Calculated properties

r²SCAN+rVV10 run on slab model of the orthorhombic Pca21 HfO₂ (111) surface (free-standing, 5 cation layers), polar axis ∥ c, surface O-to-F exchange (2 F per O) at a coverage of 2 exchanged O per 45 Å² on each face (remark: not checked against measurements) finished: mean bond length of fluorine with 3 cation neighbours on the positively polarised face = 2.30 Å, average net atomic charge (Bader) of fluorine with 3 cation neighbors at the polarization's positive face = -0.77 e